Computed values

1. SrW4O12 (Im-3m): DFT (PBEsol) magnetization M 0.00 μB/atom
2. La$_2$MgRuO$_6$ (No. 14): DFT (r2SCAN) magnetization M 0.20 μB/atom
3. Zn2AlO2N (Cc): DFT (r2SCAN) magnetization M 0.00 μB/atom
4. Sr$_5$Ta$_4$O$_{15}$ (No. 164): DFT (r2SCAN) magnetization M 0.00 μB/atom